Calculated properties

## Na2GeBrCl3 [Cm]
G₀W₀@r²SCAN (with r²SCAN's spin-orbit coupling added) results
computed lowest direct G₀W₀ quasiparticle gap including SOC: 4.06 eV
lowest direct bandgap relative to the fundamental bandgap (one-shot GW with spin-orbit interaction): 0.00 eV